DFT results

Crystal, System, Theory, Remark, C 1s XPS binding energy referred to the vacuum level of the surface before adsorption and calibrated to a single measured peak [eV]
(101) surface of α-cristobalite SiO₂ bearing 2.4 trimethylsiloxy and 2.4 OH groups per square nanometer, "C atom (in C5H8O2; bonded to O and 2 C, and to C of the surface) of reacted acetylacetone (enol) (turned into C6H11O2 (with CH3 from the slab, on Si)), at a coverage of 0.61/nm²", HSE06 ΔSCF on r2SCAN+rVV10 geometries, "its lab check passed, but had no case like this; one of several forms of this termination; other products may be lower", 291.59